formula & space group & case & theory & result \\
\hline
Pd$_{3}$Te$_{2}$ & R32 & - & r2SCAN meta-GGA & resistivity times mean free path, ρλ (along c) 21.45 10⁻¹⁶ Ω m² \\
ZnHf$_{2}$La & P4/mmm & - & AM05 & energy of formation 0.04 eV per atom \\
ZnBeS$_{2}$ & Pmn2$_{1}$ & - & r2SCAN meta-GGA & energy of formation -1.10 eV per atom \\
AuAg & Pmma & - & r2SCAN+SOC & density of states within about 0.4 eV of the Fermi level 0.264 states/eV per atom; energy of mixing from Au and Ag in the P63/mmc structure -74.90 meV/atom \\
NiB & Cmcm & +4.5% shear strain between [010] and [100] & MACE-MPA-0 (machine-learned potential) & energy relative to the unstrained cell 6.210 meV/atom; shear stress 5.548 GPa \\
SrLaAuGa & F-43m & on the lattice of CaLaAuGa & SCAN & density of states within about 0.2 eV of the Fermi level 0.615 states/eV per atom; mean Fermi velocity 5.278 10⁵ m/s \\
Ir$_{3}$Ge & I4/mcm & - & rSCAN & density of states within about 0.4 eV of the Fermi level 0.585 states/eV per atom \\
CaGe2O5 & P-1 & +2% biaxial strain in the (100) plane, other dimensions held & HISS & computed smallest direct gap 5.512 eV; energy relative to the unstrained cell 10.49 meV/atom; mean in-plane stress, positive in tension 7.171 GPa \\